First-principles data

Formula; Symmetry; Functional; Electric field gradient V_zz at the I site [10²¹ V/m²]; Field-gradient asymmetry (V_xx − V_yy)/V_zz at the I nucleus; Highest ν_NQR(¹²⁷I) [MHz]
InIBr2Cl2; C2/m; r2SCAN meta-GGA; 195.51; 0.08; 974.3